Computed values

HfNi₃Ge₂ [P6₃/mmc], neutral Hf-on-Ni antisite defect (14-fold site), 36-atom cell, from the pure elements by HSE06 (remark: doubtful: it includes the strain energy of another functional's geometry) -> defect formation enthalpy ΔHf 0.64 eV
ordered Sc₀.₄In₀.₄Ga₀.₂N [R3̄m], neutral In vacancy defect, 30-atom cell, from the pure elements by BLYP (remark: doubtful: it includes the strain energy of another functional's geometry) -> defect formation enthalpy ΔHf 3.09 eV